Calculated properties

Calculations on Au substituting for Si in Hf2Si (space group I4/mcm) (1 in 8) with GGA-PBEsol yield a mean density of states in a window of roughly ±0.4 eV centred on E$_F$ of 0.639 states/eV per atom.

Calculations on a (001)-oriented film of AgAlZr (about 11 Å thick (on the ordered crystal's own axes), with Cu for the outermost Ag) with GGA-PBEsol yield an average nearest-neighbour interatomic distance of 2.679 Å, a thickness t measured between outermost atomic centres of 8.925 Å and a nearest-neighbour distance from a substitution site to the rest of the slab of 2.682 Å.

With r²SCAN, we obtain for PtBiS (space group P213) a mean density of states in a window of roughly ±0.4 eV centred on E$_F$ of 0.421 states/eV per atom.

Calculations on the point defect $\mathrm{C_{B}}$ in B$_6$Co$_{21}$Mn$_2$ (space group Fm$\bar{3}$m) (1 in 6) with BEEF-vdW yield a mean density of states in a window of roughly ±0.4 eV centred on E$_F$ of 1.190 states/eV per atom, a spin polarization near E$_F$ of -36.12 %, a total spin magnetic moment of the cell of 29.11 μB and a largest atomic spin magnetic moment of 3.120 μB.

With GGA-PBEsol, we obtain for the (110) face of Co$_4$Zn (space group I4/m) (7.8 Å film) a net magnetic moment μ of 1.28 μB/atom.

Calculations on Ba2Pd6GeAs (space group R-3m) with r²SCAN yield a lattice parameter a of 6.710 Å, a c-axis length of 16.75 Å, a crystal density of 8.092 g/cm3, an average nearest-neighbour interatomic distance of 2.618 Å and a minimum interatomic distance of 2.450 Å.

With SG4, we obtain for LaAlTe2 (space group Pm) a theoretical largest energy gap near the Fermi level of 0.268 eV and a theoretical highest occupied to lowest unoccupied eigenvalue gap of 0.268 eV.

With r²SCAN, we obtain for the (100) face of Fe$_3$Mn$_2$Ni$_2$ (space group C2/m) (9.9 Å film) (remark: not the ground state; doubtful) a vacuum work function of 4.38 eV.

Calculations on a 2D sheet of Ga$_2$SSe (space group R3m) (3 layers) with PBE0@PBE yield a theoretical smallest valence-to-conduction band gap at the same k-point of 2.977 eV.

Calculations on the (100) face of InScSr (space group P4/nmm) (12.3 Å film) with r²SCAN yield a specific surface energy of 0.93 J/m2.

With GGA-PBEsol, we obtain for RbLuO2 (space group P63/mmc) a compression modulus of 92 GPa.

Calculations on the (11$\bar{2}$0) face of AsBiNa$_6$ (space group P$\bar{6}$m2) (7.9 Å film) with r²SCAN yield a specific surface energy of 0.44 J/m2.